Calculated properties

weberite-type Ag$_2$CoGaF$_7$
functional: PBE+U
calculated gap between filled and empty bands at the mesh's k-points, which can be wider than the band gap (0 if under 0.1 eV): 1.50 eV

Ag1 In1 (No. 99), initially P4mm
functional: GGA-PBE
remark: doubtful
density of states within about 0.2 eV of the Fermi level: 0.359 states/eV per atom

HfZr2TiN4 (Imma), Imma order with 62% unlike pairs
functional: GGA-PBE
formation energy: -1.73 eV per atom

Pd1 Ti1 Zn2 (No. 123), -0.8% isotropic strain within the (100) plane
functional: GGA-PBEsol
lattice constant c: 6.367 Å
density: 8.242 g/cm³
mean distance to the nearest neighbour: 2.624 Å
shortest distance from Pd to its first shell of neighbours: 2.592 Å
longest distance from Pd to its first shell of neighbours: 2.592 Å
strain normal to the (100) plane: 1.380 %